Computed values

| formula | system | functional | remark | result |
|---|---|---|---|---|
| a-In-Zn-O (cation ratio In:Zn = 1:2) | In atom (bonded to 5 O at 2.04 to 2.28 Å), defect-free, quenched sample 5 | r2SCAN with semicore states | such values missed their lab check, which had only other elements; a learned potential made the glass; the sign means little, as η is near 1 | ¹¹⁵In quadrupole coupling C_Q (eQV_zz/h) 305 MHz |
| NbCl5* → NbCl4* + Cl* on H-precovered, Si-terminated NbSi2(10-12) (9.8 H/nm²) | 1.53 nm² cell | harmonic transition-state theory on rev-vdW-DF2 | this method missed its lab check on clean surfaces' barriers; the surface itself rearranges; the layer rearranges into a higher form than its reference, and a lower one may exist; may be too fast, as any rise to the separated fragments isn't counted | log₁₀ of the forward rate constant kf (s⁻¹) at 200 °C 10.2; log₁₀ of the forward rate constant kf (s⁻¹) at 300 °C 10.7; log₁₀ of the forward rate constant kf (s⁻¹) at 400 °C 11.0; log10 of the reactive sticking probability at 300 °C, assuming no blocking by the layer 0.0 |
| reaction H2* + I* → HI* + H* on Al/Cu-terminated η2-CuAl(001) (axes b < c < a) | - | harmonic transition-state theory on RPBE//rev-vdW-DF2 | - | log10(kf/s⁻¹) at 200 °C, per site at unit coverages -4.5; log10(kf/s⁻¹) at 300 °C, per site at unit coverages -1.9; log10(kf/s⁻¹) at 400 °C, per site at unit coverages 0.0; 300 °C reverse rate constant per site at unit coverages, log10(k/s⁻¹) 12.4 |
| the reaction Ti(N(CH3)2)3(Cp)* → Ti(cyclo[CCHCHCHCH])(N(CH3)2)3* + H* on Si-terminated C54-TiSi2(111) precovered with 8.8 Cl per nm² | 1.82 nm² cell | harmonic transition-state theory on optB88-vdW//rev-vdW-DF2 | the same calculation in rev-vdW-DF2 missed its lab check on clean surfaces' barriers; the surface itself rearranges; the layer rearranges into a lower form than its reference; an adsorbed state may be short-lived; counts from the reactant's rearranged layer; the top may be too high, as its layer is in a higher form than the reactant's; may include a further rebuilding of the surface; may be too fast, as any rise to the separated fragments isn't counted | log₁₀ of the forward rate constant kf (s⁻¹) at 200 °C -15.3; log₁₀ of the forward rate constant kf (s⁻¹) at 300 °C -10.1; log₁₀ of the forward rate constant kf (s⁻¹) at 400 °C -6.5 |